DFT results

vdW-DF3-opt1 predicts that PtSe (space group P4₂/mmc) has a V/N of 22 A^3/atom.